Calculated properties

## CuInSe$_2$(110) (I-42d) deposited on InGaAs$_2$(100) (P-4m2) [zincblende (110)]
r2SCAN+rVV10 results
W$_{sep}$: 1.25 J/m²
minimum atom–atom separation across the interface: 2.35 Å
potential step due to the interface dipole: 0.30 eV